{"compound": "am-InGaZnO4", "system": "O atom (bonded to 2 In, 1 Ga and 1 Zn at 1.85 to 2.55 Å), sample 3, generated by quenching, no defect introduced", "method": "r2SCAN with semicore states", "remark": "such values missed their lab check; a learned potential made the glass", "¹⁷O QCC (C_Q) [MHz]": 2.85}